PBEsol on HSE06 geometries predicts that the point defect Rh_Zr in monoclinic ZrO2 (charge +1, spin 1, about C1 symmetry, nucleus: Rh with 6 O at 1.82 to 2.14 Å, part of the defect and with the most spin) has a N↑ − N↓ in the atom's Voronoi cell of 0.998 electrons. DD-PBE0 on HSE06 geometries predicts that Ga on Hf's site next to Y on Hf's site in HfZrO4 in Pc (polar orthorhombic phase, Hf and Zr in alternate (001) planes, charge -1, spin 1/2, about C1 symmetry, nucleus: Hf with 7 O at 2.05 to 2.24 Å, 3.64 Å from the atom with the most spin) (remark: a lower, rearranged state exists) has a N↑ − N↓ in the atom's Voronoi cell of -0.002 electrons. PBEsol on HSE06 geometries gives Ga on Si's site next to interstitial Cr in diamond cubic Si in Fd-3m (charge 0, spin 5/2, about C3v symmetry, nucleus: Cr with 9 Si at 2.50 to 2.76 Å and 1 Ga at 2.51 Å, part of the defect and with the most spin) a N↑ − N↓ in the atom's Voronoi cell of 3.260 electrons. r2SCAN on HSE06 geometries gives the point defect Ag_Ti in tetragonal SrTiO3 in I4/mcm (charge 0, spin 1/2, about C1 symmetry, nucleus: Ag with 6 O at 1.97 to 2.11 Å, part of the defect and with the most spin) (remark: this charge is never the stable one; some of the distortion may be the host's own) a N↑ − N↓ in the atom's Voronoi cell of 0.362 electrons. HSE06 predicts that the point defect Hg_Si in 4H-SiC (4H polytype, charge -1, spin 1/2, on the hexagonal site of Si, about C1 symmetry, nucleus: Si with 4 C at 1.85 to 1.90 Å, 5.01 Å from the atom with the most spin) has a N↑ − N↓ in the atom's Voronoi cell of 0.013 electrons, a s-orbital spin population in the atom's PAW sphere of -0.002 electrons and a d-projected spin magnetization within the atom's PAW sphere of 0.009 electrons. r2SCAN on HSE06 geometries predicts that the point defect Bi_Y in C-type Y2O3 (charge +1, spin 1/2, on the Y site with 6 O at a mean 2.28 Å, about S6 symmetry, nucleus: Y with 6 O at 2.24 to 2.33 Å, 4.03 Å from the atom with the most spin, mean of 6 alike) (remark: this charge is never the stable one) has a N↑ − N↓ in the atom's Voronoi cell of 0.002 electrons. r2SCAN on HSE06 geometries gives Y_Hf-W_Hf in monoclinic HfO2 in P21/c (charge 0, spin 1/2, about C1 symmetry, nucleus: W with 7 O at 1.92 to 2.22 Å, part of the defect and with the most spin) a N↑ − N↓ in the atom's Voronoi cell of 0.738 electrons. r2SCAN on HSE06 geometries gives Hf_Al-Ca_Al in corundum (Al2O3) (charge +1, spin 1/2, about C1 symmetry, nucleus: Hf with 6 O at 2.00 to 2.07 Å, part of the defect, 5.35 Å from the atom with the most spin) a N↑ − N↓ in the atom's Voronoi cell of 0.000 electrons. DD-PBE0 on HSE06 geometries predicts that Te on P's site next to a vacancy of P in zinc-blende GaP in F-43m (charge +1, spin 1/2, about C1 symmetry, nucleus: P with 4 Ga at 2.35 to 2.38 Å, 2.38 Å from the atom with the most spin) (remark: this charge is never the stable one) has a N↑ − N↓ in the atom's Voronoi cell of 0.051 electrons. r2SCAN on HSE06 geometries predicts that Mg on Ga's site next to interstitial F in wurtzite GaN in P63mc (charge -1, spin 1/2, about Cs symmetry, nucleus: F with 1 Mg at 1.85 Å, part of the defect, 2.18 Å from the atom with the most spin) has a N↑ − N↓ in the atom's Voronoi cell of 0.080 electrons. r2SCAN on HSE06 geometries gives C on N's site next to a vacancy of B in BN in F-43m (charge 0, spin 1, about C3v symmetry, nucleus: B with 4 N at 1.53 to 1.58 Å, 1.53 Å from the atom with the most spin, mean of 6 alike) a N↑ − N↓ in the atom's Voronoi cell of -0.005 electrons. HSE06 gives vanadium at the hafnium position in HfSiO4 in I41/amd (charge -2, spin 3/2, about C2v symmetry, nucleus: V with 6 O at 2.12 to 2.22 Å, part of the defect and with the most spin) a N↑ − N↓ in the atom's Voronoi cell of 2.732 electrons, a s-orbital spin population in the atom's PAW sphere of 0.012 electrons, a p-orbital spin population in the atom's PAW sphere of 0.013 electrons and a d-projected spin magnetization within the atom's PAW sphere of 2.662 electrons. HSE06 predicts that Ga_As-As_Ga in ZB GaAs (charge -1, spin 1/2, about C3v symmetry, nucleus: Ga with 1 Ga at 2.39 Å and 3 As at 2.47 to 2.50 Å, 4.63 Å from the atom with the most spin, mean of 3 alike) (remark: this charge is never the stable one) has a N↑ − N↓ in the atom's Voronoi cell of 0.003 electrons, a s-orbital spin population in the atom's PAW sphere of -0.001 electrons and a d-projected spin magnetization within the atom's PAW sphere of 0.001 electrons. r2SCAN on HSE06 geometries gives Rh on Zn's site in wurtzite ZnO in P63mc (charge 0, spin 3/2, about C3v symmetry, nucleus: Rh with 4 O at 2.11 to 2.14 Å, part of the defect and with the most spin) a N↑ − N↓ in the atom's Voronoi cell of 2.261 electrons. PBEsol on HSE06 geometries gives P_Si-B_Si in sinoite (Si2N2O) (charge +1, spin 1/2, about C1 symmetry, nucleus: Si with 1 O at 1.61 Å and 3 N at 1.70 to 1.82 Å, 1.82 Å from the atom with the most spin) (remark: not fully relaxed) a N↑ − N↓ in the atom's Voronoi cell of -0.003 electrons. DD-PBE0 on HSE06 geometries gives O on C's site next to Sn on C's site in C in Fd-3m (charge +1, spin 1/2, about Cs symmetry, nucleus: Sn with 1 O at 1.88 Å and 5 C at 1.88 to 2.58 Å, part of the defect, 2.61 Å from the atom with the most spin) a N↑ − N↓ in the atom's Voronoi cell of 0.015 electrons. r2SCAN on HSE06 geometries gives the point defect Ru_Sn in rutile SnO2 (charge +1, spin 3/2, about D2h symmetry, nucleus: Ru with 6 O at 1.95 to 1.98 Å, part of the defect and with the most spin) a N↑ − N↓ in the atom's Voronoi cell of 2.059 electrons. HSE06 gives Sn_Si-P_Si in α-quartz SiO2 (charge 0, spin 1/2, about C1 symmetry, nucleus: P with 4 O at 1.49 to 1.55 Å, part of the defect, 3.19 Å from the atom with the most spin) a N↑ − N↓ in the atom's Voronoi cell of 0.005 electrons, a p-orbital spin population in the atom's PAW sphere of 0.001 electrons and a d-projected spin magnetization within the atom's PAW sphere of 0.002 electrons. DD-PBE0 on HSE06 geometries gives C on Ge's site next to interstitial H in diamond-cubic Ge in Fd-3m (at the measured lattice, charge 0, spin 1/2, about C3v symmetry, nucleus: Ge with 4 Ge at 2.44 to 2.45 Å, 5.98 Å from the atom with the most spin, mean of 3 alike) a N↑ − N↓ in the atom's Voronoi cell of 0.023 electrons. HSE06 predicts that the point defect Pb_Si in beta-Si3N4 (charge -1, spin 1/2, about Cs symmetry, nucleus: Pb with 4 N at 2.12 to 2.15 Å, part of the defect and with the most spin) (remark: this charge is never the stable one) has a N↑ − N↓ in the atom's Voronoi cell of 0.293 electrons, a s-orbital spin population in the atom's PAW sphere of 0.261 electrons, a p-orbital spin population in the atom's PAW sphere of -0.022 electrons and a d-projected spin magnetization within the atom's PAW sphere of 0.003 electrons. r2SCAN on HSE06 geometries predicts that the point defect Te_O in c-In2O3 (charge +1, spin 1/2, about C1 symmetry, nucleus: Te with 1 O at 2.25 Å and 4 In at 2.55 to 3.06 Å, part of the defect and with the most spin) (remark: this charge is never the stable one) has a N↑ − N↓ in the atom's Voronoi cell of 0.339 electrons. PBEsol on HSE06 geometries gives O_i-F_i in zincblende SiGe (an ordered alloy, charge 0, spin 1/2, about Cs symmetry, nucleus: F with 1 Si at 1.69 Å, part of the defect, 4.48 Å from the atom with the most spin) (remark: this charge is never the stable one; sensitive to the k-mesh) a N↑ − N↓ in the atom's Voronoi cell of 0.008 electrons.